DFT results

compound; case; theory; remark; result
silicon monovacancy near the interface of Si2N2O with the (001) face of silicon; 2.3 Å on the Si side of interface 1, site bonded to 4 Si atoms; DFT-HSE06; "one site in one model; this method missed its lab check"; isotropic part of the 29Si hyperfine tensor at the atom with the largest spin, charge state +1 -245.5 MHz
O vacancy with added H near the interface of SiO2 on the polar faces of 4H-SiC (model 3); in a-SiO2 0.8 Å from interface 1, the Si-face 4H-SiC(0001)/a-SiO2 interface; DFT-HSE06; "one site in one model; the passivant doesn't stay bonded at the defect; this method missed its lab check"; isotropic part of the 29Si hyperfine tensor at the atom with the largest spin, charge state +2 -247.3 MHz